Calculated properties

Task: estimate the PBE0-D3(BJ) on r²SCAN+rVV10 geometries result for the reaction Na-O + H2 → Na-H + H-O of one molecule with one Na-O bond in Na2Si2O5 in non-crystalline form (at one typical 2.23 Å bond of the attacked NaO5 unit, leaving-group O attached to 1 Si and 3 Na, its other bonds at 97°, 97° and 134° to this one) (remark: not checked against measurements; a learned potential made the glass; the search is unsure in glasses with a metal).
Answer: reactant complex energy with respect to the isolated molecule and the empty glass -0.19 eV

Q: What does r²SCAN+rVV10 give for an unsupported (110) slab of rutile TiO2 (space group P42/mnm) containing 6 cation layers (bare 2×1 supercell of 38 Å² with 1 Zr substituting for Ti, dopants in the surface cation layer) (remark: not checked against measurements)?
A: The layer-resolved mean bond-vector change on doping, cation layer 1 from the dopant side is 0.08 Å, the layer-resolved mean bond-vector change on doping, cation layer 2 from the dopant side is 0.02 Å, the layer-resolved mean bond-vector change on doping, cation layer 3 from the dopant side is 0.00 Å, the layer-resolved mean bond-vector change on doping, cation layer 4 from the dopant side is 0.00 Å, the layer-resolved mean bond-vector change on doping, cation layer 5 from the dopant side is 0.01 Å and the layer-resolved mean bond-vector change on doping, cation layer 6 from the dopant side is 0.01 Å.

Task: estimate the r²SCAN+rVV10//rev-vdW-DF2 result for the reaction Ti(N(CH3)2)2(NH2)Cl* + H* → Ti(N(CH3)2)2(NH2)* + HCl* on N/Ti-terminated TiN(100) (remark: the same calculation in rev-vdW-DF2 missed its lab check; the saddle is only one stage's, and another may be higher; freeing the products takes more than this barrier; DFT didn't follow the whole path; a reactant or product has no intact minimum).
Answer: E_act vs. separately adsorbed reactants 2.64 eV

Q: What does r²SCAN with half a core hole give for an O atom (neighbours Ga at 1.83 Å (which has 4 O), Zn at 1.89 Å (4 O), In at 2.08 Å (5 O)) in amorphous multicomponent oxide with In, Ga and Zn cations in a mole ratio of 1:2:1 (quenched, defect-free, sample ID 6, 1 eV broadening applied, energy calibrant: measured ZnO peak) (remark: not checked against measurements; a learned potential made the glass)?
A: The σ_peak of the O K-edge absorption (single peak) is 1.19 Mb.

Task: estimate the rev-vdW-DF2 result for the band of the rock of NH2 bonded to two Hf (2 modes per cell) at the reacting site before the step N-H* + MoO2Cl2 → N-MoO2Cl* + HCl on aminated m-HfO2(001) carrying 3.8 μ2-NH2 and 3.8 μ2-OH per nm² (1.1 nm² surface cell) (remark: such values missed their lab check in r2SCAN+rVV10).
Answer: intensity-weighted mean harmonic frequency 574 cm-1

Task: estimate the HSE06 on r²SCAN geometries result for an O atom (bonded to 1 In and 2 Ga; 3.86 Å from the defect) at interstitial H (charge +1; as a hydroxyl; nearest metals Ga at 2.4 Å, Ga at 2.4 Å, Ga at 2.7 Å, In at 3.1 Å and Ga at 3.1 Å) in amorphous multicomponent oxide with In, Ga and Zn cations in a mole ratio of 1:4:1 (remark: such values missed their lab check; a learned potential made the glass).
Answer: ¹⁷O NMR quadrupolar coupling parameter C_Q 5.12 MHz

Q: What does PBEsol give for Sn at the symmetric (11-23)[1-100] tilt GB in Ru (hcp) (number of solute atoms per unit GB area = 1.21 nm⁻²) (remark: the same calculation in r2SCAN missed its lab check)?
A: The ΔE_seg of the lowest-energy segregation site vs. the most stable bulk Ru site (negative = favourable) is -1.39 eV.

Q: What does CCSD(T)//ωB97X-D3(BJ) give for the gas-phase dissociative ionization e⁻ + ZnMe(iBu) → Zn(iBu) + CH3⁺ + 2 e⁻ (remark: not checked against measurements)?
A: The E_th (thermochemical, 0 K) is 12.97 eV.

Task: estimate the HISS result for the molecular O2 interstitial defect in amorphous GaZnO (Ga/Zn = 1/2) (at a site beside a void where it rests at charge 0 as a triplet O2 molecule, O–Zn bonds of 2.46 Å and 2.36 Å, Fermi level at the conduction band minimum, against O2 gas) (remark: a learned potential made the glass; not checked against measurements, and a related check on crystals missed; without dispersion; one site in one model).
Answer: E_form, charge state 0 0.78 eV, E_form, charge state -1 -0.86 eV and E_form, charge state -2 -1.94 eV

Task: estimate the rev-vdW-DF2 result for the Al(CH3)2Cl adsorbate on the Al termination of Al3Ta(110) with an existing CH3 adlayer (8.6 CH3 nm⁻²) (supercell area of 1.4 nm²) (remark: the layer has a lower arrangement that the search missed).
Answer: largest Al-C bond length inside the adsorbate 1.96 Å and r(Al–Cl) within the adsorbate 2.16 Å

Q: What does optB88-vdW//rev-vdW-DF2 give for the bond-breaking step HCOOH* → COOH* + hydrogen adatom on molybdenum (321) with a preadsorbed (CH3)3CN density of 3.0 nm⁻² (supercell area of 1.67 nm²) (remark: not checked against measurements; the layer rearranges into a lower form than its reference; the layer has a lower arrangement that the search missed; the search may have missed a lower arrangement of the layer)?
A: The reaction energy for separately adsorbed reactants and products is -0.69 eV.

Q: What does r²SCAN+rVV10 give for the point defect Mn_Pb in galena (lead monosulfide)?
A: The d_NN(Mn–S) at q = 0 is 2.54 Å and the displacement of Mn from the lattice site in charge state 0 is 0.37 Å.

Q: What does rev-vdW-DF2 with HSE06 band edges give for Co on Ge's site in Ge4Se3S (P-1) (an ordered alloy, on the 2i site with 1 S + 2 Se neighbours at a mean 2.53 Å, with the pure elements as reservoirs) (remark: not checked against measurements)?
A: The ΔH_f (E_F = E_VBM + E_g/2) is 1.26 eV and the equilibrium charge state for a mid-gap Fermi level is -1 e.

Q: What does r²SCAN+rVV10 give for the etch step CHF3(g) → CHF2 (on 1 O and 1 Ti) + F (on 1 Ti) (CHF3 breaking its C-F bond) on pristine tetragonal SrTiO3(001) with TiO2 termination (1.21 nm² supercell)?
A: The Bader charge on the reacting Ti atom in the transition state is 2.35 e, the Bader charge on the reacting O atom in the transition state is -1.26 e, the Bader charge on the reacting C atom in the transition state is 1.63 e and the Bader charge on the reacting F atom in the transition state is -0.68 e.

Q: What does HSE06 give for F on O's site next to a vacancy of La in hexagonal La2O3 (P-3m1) (charge -3, spin 1/2, on the O site with 4 La at a mean 2.39 Å, about Cs symmetry, nucleus: La with 7 O at 2.35 to 2.80 Å, 3.76 Å from the atom with the most spin, mean of 2 alike)?
A: The Voronoi atomic spin population ρ is 0.063 electrons, the p-orbital spin population in the atom's PAW sphere is 0.002 electrons, the atomic d spin population ρ_d (PAW sphere) is 0.027 electrons and the f component of the site's PAW-sphere spin magnetisation is 0.008 electrons.

Task: estimate the HSE06 on r²SCAN geometries result for an O atom (bonded to 2 In and 1 Ga; 2.90 Å from the defect) at interstitial H (charge -1; as a hydroxyl; nearest metals In at 2.1 Å, In at 2.4 Å, In at 2.4 Å, In at 2.7 Å and In at 2.8 Å) in amorphous InGaO_x (In/Ga = 2/1) (remark: such values missed their lab check; a learned potential made the glass; the structure isn't a minimum in HSE06; it may ionize in a larger cell; metals trap two of the electrons, and in HSE06 such forms are almost never as stable as charge +1).
Answer: ¹⁷O NMR quadrupolar coupling parameter C_Q 4.11 MHz

Q: What does RPBE on r²SCAN+rVV10 geometries give for (001)-oriented polar orthorhombic Hf0.5Zr0.5O2 (space group Pca2_1) between short-circuited (110)-oriented tungsten electrodes (film of 8 cation layers, cation-ordered alloy, lattice-matched bcc W, sharp interfaces and one domain, cubic fluorite as the P = 0 reference, first metal plane of the top electrode made of Ti, P up, toward the top interface) (remark: not checked against measurements; a band edge is near the Fermi level in r2SCAN+rVV10, so carriers may spill into the film)?
A: The out-of-plane electric field E_film (negative if opposed to the polarization P) is -5.4 MV/cm.

Q: What does r²SCAN+rVV10 give for the etch step COF2(g) → COF (on 1 Ga and 1 O) + F (on 2 Zn), with the surface's O-Ga and In-O formed (COF2 breaking its C-F bond) on bare a-InGaZnO4 (cell area 1.16 nm²) (remark: one patch of a glass that a learned potential made; the saddle covers only a later part of the step)?
A: The ZPE correction to the transition-state energy relative to the separated reactants is 0.06 eV.

Task: estimate the HISS result for interstitial H in non-crystalline In-Sn oxide of metal ratio In:Sn = 9:1 (averaged across samples, E_F at the CBM, relative to half the H2 energy) (remark: a learned potential made the glass; not checked against measurements).
Answer: formation energy E^f[X^q] of the lowest-energy site, q = +1 -1.31 eV and lowest formation energy over sites at charge -1, considering only hydride configurations at -1 0.89 eV

Task: estimate the ωB97M-V//r²SCAN+rVV10 result for the reaction O-H* + AlMe3 → O-AlMe2* + CH4 (first ligand exchange) on dried amorphous SiO2, with strained, exposed Si and 1.4 free OH per nm² (1.45 nm² supercell) (remark: not checked against measurements; one patch of a glass that a learned potential made).
Answer: energy of adsorption before reaction, with negative values for bound states -1.04 eV, reaction energy with both reactants and products at infinite separation -2.33 eV, reaction energy to the adsorbed product state, referenced to the separated reactants, before desorption -2.44 eV and product desorption energy 0.11 eV

Q: What does PBEsol ΔSCF on r²SCAN+rVV10 geometries give for an O atom (bonded to C and In; accepting an H bond from O; one of 6 alike) of intact adsorbed In(acac)3 on hydroxylated α-Al2O3(0001), with 15.3 bridging OH per nm² (coverage 0.73 per nm²) (remark: its lab check passed, but had no case like this)?
A: The O 1s BE (vs. E_vac of the adsorbate-free surface, one-point calibration to experiment) is 535.94 eV and the ΔBE(O 1s) vs. the substrate peak is 1.60 eV.

Q: What does DD-r²SCAN give for C on N's site next to P on Si's site in Si2N2O (Cmc21) (in its lowest form at each charge) (remark: the supercell may bias an open shell's anisotropy; not checked against measurements)?
A: The dE_f/dε_∥ ((001) biaxial strain, tension positive, charge state +1, E_F = E_VBM) is 67 meV/% and the formation energy change per unit tensile strain under [100] uniaxial stress, q = +1, E_F at the valence band maximum is 57 meV/%.

Q: What does r²SCAN+rVV10 give for a shorted ZnO thin-film capacitor (wurtzite structure, (0001) orientation) with MoN(0001) electrodes terminated by nitrogen (single-domain ferroelectric 8 cation planes thick, misfit taken up by straining NiAs-type MoN, abrupt interfaces, P directed from plane 1 toward the opposite interface) (remark: not checked against measurements; an electrode reconstructed)?
A: The N(E_F) in cation plane 7 is 0.026 per eV per cation and the N(E_F) in cation plane 8 is 0.046 per eV per cation.

Q: What does RPBE on r²SCAN geometries give for Be migration by the vacancy mechanism in TiC (Fm-3m) (on Ti's site, paired with a vacancy of Ti) (remark: the same calculation in r2SCAN missed its lab check; a lower path may be missing; may be too low, as another hop didn't converge)?
A: The activation energy for diffusion with a frozen-in vacancy concentration is 3.39 eV.

Task: estimate the HSE06+D3(BJ)//r²SCAN+rVV10 result for 4-atom Sb cluster on the clean buckled-dimer Ge(100)-p(2×2) surface (most stable structure located, not reacted with the substrate) (remark: the same calculation in r2SCAN+rVV10 missed its lab check).
Answer: binding energy per atom relative to free atoms (positive = bound) 3.37 eV and ΔE of fission into supported clusters of size 2 and 2 0.16 eV

Task: estimate the LAK ΔSCF on r²SCAN geometries result for an O atom (of a hydroxyl; neighbours Ga at 1.92 Å (which has 5 O), In at 2.08 Å (5 O); H at 0.980 Å; 0.98 Å from the defect) at interstitial H (charge +1; as a hydroxyl; nearest metals Zn at 2.3 Å, Ga at 2.5 Å, In at 2.6 Å, In at 3.4 Å and In at 3.4 Å) in amorphous multicomponent oxide with In, Ga and Zn cations in a mole ratio of 4:1:1 (remark: a learned potential made the glass; includes a lasting rearrangement of the glass; without the cell's charged background, about 0.2 eV higher per unit of positive charge).
Answer: O 1s core-level shift (CLS) from the mean O binding energy in the pristine film 1.71 eV

Task: estimate the r2SCAN result for ZrC (Fm-3m) (in shear on (111) along [11-2], other stresses relaxed) (remark: past the first instability in r2SCAN).
Answer: frequency of the softest non-translational phonon mode in a small supercell under 17.5% shear strain (negative values denote imaginary modes) -1.66 THz, frequency of the softest non-translational phonon mode in a small supercell under 21% shear strain (negative values denote imaginary modes) -4.10 THz, frequency of the softest non-translational phonon mode in a small supercell under 24.5% shear strain (negative values denote imaginary modes) -6.00 THz and frequency of the softest non-translational phonon mode in a small supercell under 38.5% shear strain (negative values denote imaginary modes) -11.40 THz

Q: What does r²SCAN+rVV10 give for (111)-oriented polar orthorhombic Hf0.5Zr0.5O2 (space group Pca2_1) between short-circuited (0001)-oriented ruthenium electrodes (6 cation planes thick, ordered alloy, hcp Ru strained to fit the film, abrupt single-domain model, polarization counted from cubic fluorite, with Hf in place of all the outermost cations at its top interface, polarized toward the top interface, at the interface that the polarization points toward) (remark: not checked against measurements)?
A: The film–electrode spacing, measured from the outermost cations to the first electrode plane is 2.79 Å, the first-layer buckling of the electrode is 0.15 Å, the electrode Bader charge (half nearest the interface) is -0.77 e/nm², the mean Bader charge on the outermost oxygen atoms of the film is -1.27 e and the maximum O–cation rumpling at the film's termination (positive for O outward) is 0.78 Å.

Q: What does HSE06 give for Mg on Ga's site next to Zn on Ga's site in β-Ga2O3 (C2/m) (in its lowest form at each charge) (remark: the supercell may bias an open shell's anisotropy; not checked against measurements)?
A: The lowest principal value of the defect elastic dipole, q = -1, Fermi energy at the valence-band maximum (expansion positive) is 5.4 eV, the middle eigenvalue of the elastic dipole tensor, charge state -1, E_F at the valence band maximum (positive for lattice expansion) is 7.9 eV and the largest principal value of the elastic dipole tensor in charge state -1 with the Fermi level at the VBM (positive for lattice expansion) is 9.3 eV.

Q: What does transition-state theory with Eckart tunneling on r²SCAN-D4//ωB97X-D3(BJ) give for the homogeneous gas reaction VOCl3 + Si2H6 → V(SiH3O)(SiH3)Cl3 (addition route) (remark: not checked against measurements; may be far slower at low pressure)?
A: The decadic logarithm of the reaction rate constant in cm³ per molecule per second at 100 °C in the high-pressure limit is -32.1, the decadic logarithm of the reaction rate constant in cm³ per molecule per second at 200 °C in the high-pressure limit is -28.5, the decadic logarithm of the reaction rate constant in cm³ per molecule per second at 300 °C in the high-pressure limit is -26.1 and the decadic logarithm of the reaction rate constant in cm³ per molecule per second at 400 °C in the high-pressure limit is -24.4.

Task: estimate the HSE06 + one-dimensional multiphonon theory result for In_Si-Ni_i in diamond cubic elemental silicon (spin magnetic moments of 0 and 1 μB in charge states +1 and 0, respectively) (remark: such values missed their lab check badly, and real capture can be far faster).
Answer: hole trapping cross-section at room temperature, direct multiphonon mechanism, trap charge 0 before capture 1.4e-14 cm², hole trapping cross-section at 150 K, direct multiphonon mechanism, trap charge 0 before capture 2.5e-14 cm², hole trapping cross-section at 450 K, direct multiphonon mechanism, trap charge 0 before capture 9.6e-15 cm², hole capture coefficient C_p at room temperature by direct multiphonon capture, initial charge state 0 2.2e-07 cm³/s and activation energy of the hole capture cross section near 300 K for charge state 0 -0.02 eV

Q: What does HSE06 on r²SCAN geometries give for an O atom (bonded to 1 Ga and 3 Zn at 1.85 to 2.20 Å) in amorphous multicomponent oxide with In, Ga and Zn cations in a mole ratio of 3:2:1 (defect-free, melt-quenched sample 6) (remark: such values missed their lab check; a learned potential made the glass; the sign means little, as η is near 1)?
A: The ¹⁷O NMR quadrupolar coupling parameter C_Q is -3.34 MHz.